Calculated properties

formula  symmetry  functional  remark  compression modulus [GPa]
MoGeP  P4/nmm, tetragonal  PBEsol  -  179
GdAgO  P4/nmm, tetragonal  r2SCAN  -  73
CdScAu<sub>2</sub>Si<sub>2</sub>  P-6m2, hexagonal  PBEsol  -  117
ScZnGaAl  Pmmm  MACE-MPA-0 (machine-learned potential)  -  87
Sc<sub>5</sub>FeS<sub>6</sub>  P-31m, trigonal  r2SCAN  not the ground state  100
In3Sn2PbSb3  R3  PBEsol  -  42
BAl<sub>4</sub>As<sub>4</sub>Sb  Imm2, orthorhombic  PBEsol  -  74
AuAg<sub>2</sub>Sn  I-4m2, tetragonal  PET-OMat-S (machine-learned potential)  -  77
HfCo<sub>2</sub>Ag  P4/mmm, tetragonal  PET-OMat-S (machine-learned potential)  -  159
YNi<sub>2</sub>Cu<sub>4</sub>  I4/mmm, tetragonal  SevenNet-l3i5 (machine-learned potential)  -  122
monoclinic TaZrGe₂Si₂  C2/m, #12  PBEsol  -  137
Ta<sub>3</sub>Al<sub>2</sub>  P4/mbm, tetragonal  EAM (force field)  -  166
CoPt<sub>3</sub>Si<sub>8</sub>  Pm-3m, cubic  HISS  -  194
InGa<sub>5</sub>P<sub>3</sub>Bi<sub>3</sub>  P3m1, trigonal  PET-OMat-S (machine-learned potential)  -  44
antiperovskite Sc<sub>3</sub>CSn  -  r2SCAN  -  107
Sr9Te2Se  C2/m  PBEsol  -  18
Mg<sub>4</sub>RhAu  P4/mmm, tetragonal  PET-OMAD-S (machine-learned potential)  -  66
Rb<sub>2</sub>LaYTe<sub>4</sub>  P2/m, monoclinic  MACE-MPA-0 (machine-learned potential)  -  24
SrMgZn<sub>2</sub>Ga  Imm2, orthorhombic  PBEsol  -  49
ZrPt<sub>4</sub>Sn  F-43m, cubic  BEEF-vdW  -  170
Mg4Cu3AgSb4  P-43m  r2SCAN  -  73
Lu<sub>3</sub>MoO<sub>6</sub>  R-3, rhombohedral  PET-OMat-S (machine-learned potential)  -  158
Cs3KH3Br  Pmmm  PET-MAD-S 1.6 (machine-learned potential)  -  11
ZnSc2O  R3m  SevenNet-l3i5 (machine-learned potential)  -  141